Computed values

Task: estimate the r²SCAN molecular dynamics result for one impact of a neutral 25 eV Ar atom on clean Mo(110) surface (incident along the normal, aimed at a point 0.1 Å from the middle of the widest gap between the top atoms, on a line that passes 1.56 Å from Mo at the top and 1.72 Å from Mo at the top, slab at 0 K) (remark: one trajectory, not a mean).
Answer: kinetic energy of all atoms neither sputtered nor reflected at the end of the run (502 fs) 5.84 eV, potential-energy increase ΔE_p in the final frame, at 502 fs 7.71 eV and energy dissipated by the damping representing the surrounding solid by the end of the 502 fs run 9.11 eV

Q: What does r²SCAN molecular dynamics give for one impact of a neutral 25 eV Ar atom on Cl/Si0.5Ge0.5(100)-(2×1) at a coverage of 1 Cl per dimer atom (incident along the normal, aimed at a point 0.1 Å from the middle of the widest gap between the top atoms, on a line that passes 1.85 Å from Ge 1.2 Å below the top and 0.23 Å from Ge 2.5 Å below the top, slab at 0 K) (remark: one trajectory, not a mean)?
A: The kinetic energy of all atoms neither sputtered nor reflected at the end of the run (397 fs) is 3.26 eV, the potential-energy increase ΔE_p in the final frame, at 397 fs is 10.55 eV and the energy dissipated by the damping representing the surrounding solid by the end of the 397 fs run is 8.69 eV.

Q: What does r²SCAN molecular dynamics give for one impact of a neutral 15 eV Ar atom on structurally rearranged amorphous Si3N4 surface bearing NH2 and NH groups (incident along the normal, on a line that passes 1.12 Å from N 4.2 Å below the top and 0.41 Å from Si 5.2 Å below the top, slab at 0 K) (remark: the total energy wasn't well conserved; one trajectory, not a mean; a learned potential made the glass)?
A: The kinetic energy of all atoms neither sputtered nor reflected at the end of the run (318 fs) is 2.85 eV, the potential-energy increase ΔE_p in the final frame, at 318 fs is 2.79 eV and the energy dissipated by the damping representing the surrounding solid by the end of the 318 fs run is 6.99 eV.

Q: What does r²SCAN molecular dynamics give for one impact of a neutral 25 eV Ar atom on bare m-HfO2(-111) surface (incident along the normal, aimed at a point 0.1 Å from the highest atom, which is O, on a line that passes 0.10 Å from O at the top and 1.82 Å from Hf 0.9 Å below the top, slab at 0 K) (remark: one trajectory, not a mean)?
A: The kinetic energy of all atoms neither sputtered nor reflected at the end of the run (311 fs) is 6.69 eV, the potential-energy increase ΔE_p in the final frame, at 311 fs is 11.45 eV and the energy dissipated by the damping representing the surrounding solid by the end of the 311 fs run is 6.73 eV.